TiO2 in Pnma, +2.25% shear strain between [100] and [001] | PBEsol | energy relative to the unstrained cell 0.598 meV/atom | shear stress 0.533 GPa
VPt3 in Pm-3m, -1% biaxial strain in the (111) plane | PET-OMat-S (machine-learned potential) | energy relative to the unstrained cell 4.232 meV/atom | mean in-plane stress, positive in tension -4.693 GPa
cubic La2O3 in Ia-3, +0.8% biaxial strain in the (111) plane | r2SCAN | energy relative to the unstrained cell 1.383 meV/atom | mean in-plane stress, positive in tension 1.493 GPa
Al3As2Sb in Imm2, no. 44, under biaxial strain of +2% in the (001) plane | r2SCAN+D3(BJ) | energy relative to the unstrained cell 6.182 meV/atom | mean in-plane stress, positive in tension 2.015 GPa
Hg3Zn5S8 in P3m1, +3% biaxial strain in the (0001) plane | AM05 | energy relative to the unstrained cell 12.39 meV/atom | mean in-plane stress, positive in tension 2.957 GPa
InP, under biaxial strain of -2% in the (001) plane | PET-OMat-S+D3(BJ) (machine-learned potential) | energy relative to the unstrained cell 5.559 meV/atom | mean in-plane stress, positive in tension -1.774 GPa
Ta2O5 in Pmmn, -1.5% uniaxial strain along [001] | PET-OMAD-S (machine-learned potential) (remark: doubtful) | energy relative to the unstrained cell 7.042 meV/atom | uniaxial stress, positive in tension -11.09 GPa
Sc2GeSiO7 in Cm, no. 8, under biaxial strain of -1.5% in the (001) plane | rigid-ion Morse (force field) | energy relative to the unstrained cell 3.684 meV/atom | mean in-plane stress, positive in tension -3.323 GPa